## amorphous HfO2 bearing 6.7 fluorine atoms per square nanometer, Cl atom (bonded to Hf, and to Hf of the surface) of intact adsorbed HfCl4, surface coverage 0.84 nm⁻²
PBEsol ΔSCF on r2SCAN+rVV10 geometries results
remark: not checked against measurements; one small patch, and a learned potential made the glass; the surface is metastable, as it has a lower form; a bond of the surface opens
core-level Cl 2p3/2 binding-energy shift (relative to Cl bonded to Hf in gaseous HfCl4): -1.97 eV